First-principles data

When a vacancy on the Mo sublattice in Mo<sub>3</sub>Si (space group Pm-3n) is calculated with r2SCAN (remark: this method missed its lab check on diffusion in compounds), the effective E<sub>f</sub> of the defect in stoichiometric material at 300 °C is 2.03 eV. We ran PBEsol on a native vanadium interstitial in VSi<sub>2</sub> (space group P6<sub>2</sub>22) (remark: not checked against measurements) and found that its effective E<sub>f</sub> of the defect in stoichiometric material at 300 °C is 5.59 eV. When a vacancy on the Al sublattice in Al<sub>2</sub>Y (space group Fd-3m) is calculated with RPBE (remark: the same calculation in r2SCAN missed its lab check on diffusion in compounds), the effective E<sub>f</sub> of the defect in stoichiometric material at 300 °C is 1.53 eV. We ran r2SCAN on a vacant Si site on the Si-terminated (010) facet of ZrSi (structure type CrB) (unreconstructed, termination with the lowest surface energy) (remark: not checked against measurements) and found that its effective energy of formation at 300 °C with respect to the bulk stoichiometric crystal is 1.50 eV. We ran r2SCAN on a single aluminum adatom on the aluminum-terminated (100) face of CsCl-structured OsAl (unreconstructed, termination with the lowest surface energy) (remark: not checked against measurements; uses lower magnetic states in which it wasn't relaxed) and found that its effective energy of formation at 300 °C with respect to the bulk stoichiometric crystal is 1.60 eV. When a vacancy on the Al sublattice in Al<sub>3</sub>Ti (space group I4/mmm) (Al3Ti-type structure) is calculated with RPBE (remark: the same calculation in r2SCAN missed its lab check on diffusion in compounds), the effective E<sub>f</sub> of the defect in stoichiometric material at 300 °C is 2.11 eV. We ran PBEsol on Rh vacancy in Rh2Si (space group Pnma) (remark: the same calculation in r2SCAN missed its lab check on diffusion in compounds) and found that its effective E<sub>f</sub> of the defect in stoichiometric material at 300 °C is 1.53 eV. When V_Ti on the Si-terminated C54 TiSi<sub>2</sub>(111) surface (ideal cut, with a the shortest axis and c the longest) is calculated with PBEsol (remark: not checked against measurements; another, rearranged cut of this plane is lower), the effective energy of formation at 300 °C with respect to the bulk stoichiometric crystal is 1.07 eV. When Cu–vacancy pair on the Al sublattice in CuAl (space group C2/m) (beta = 125°) is calculated with PBEsol (remark: the same calculation in r2SCAN missed its lab check on diffusion in compounds; its lowest form is Cu vacancy plus 2 × Cu on Al's site), the effective E<sub>f</sub> of the defect in stoichiometric material at 300 °C is 1.26 eV. When a vacancy on the Si sublattice in Ni<sub>2</sub>Si (space group Pnma) is calculated with r2SCAN (remark: this method missed its lab check on diffusion in compounds), the effective E<sub>f</sub> of the defect in stoichiometric material at 300 °C is 0.97 eV. We ran RPBE on the Al vacancy on Al-terminated C2/m Al8Mo3(201) (top atoms shifted to the lowest form found in the cut's own cell, cell with β = 101°) (remark: not checked against measurements; its lowest form is 3 × Al vacancy plus 2 × Al adatom; a lower form of the defect may exist; may depend on the cell's size; this form of the face wouldn't be stable in equilibrium) and found that its effective energy of formation at 300 °C with respect to the bulk stoichiometric crystal is -0.15 eV. We ran RPBE on a native Al interstitial in Al<sub>3</sub>Nb (space group I4/mmm) (Al3Ti-type structure) (remark: not checked against measurements) and found that its effective E<sub>f</sub> of the defect in stoichiometric material at 300 °C is 3.64 eV.